First-principles data

Task: estimate the BEEF-vdW result for BeZn2Se2Te (P3m1).
Answer: computed band gap 1.3 eV

Task: estimate the HSE06 result for Au2 S2 Se2 Si1 Zn1 (C2) (constrained to the Ag2ZnSiSe2S2 lattice) (remark: doubtful: this method may have relaxed the cell to another structure than the given one).
Answer: computed band gap 2.0 eV

Task: estimate the HSE06 result for Cs1 H6 In1 Li1 Rb1 (P3m1) (under biaxial strain of -1.6% in the (0001) plane).
Answer: computed band gap 2.7 eV

Task: estimate the N12-SX result for Ge-III (under biaxial strain of +3% in the (001) plane).
Answer: computed band gap 0.6 eV